DFT results

Br2O2Pb2Sr (space group C2/m, No. 12) by r2SCAN+rVV10 -> hole density of states mass 7.6 m_e, effective density of valence states at 300 K 5.2e+20 per cm³, distance to the next valence band 0.35 eV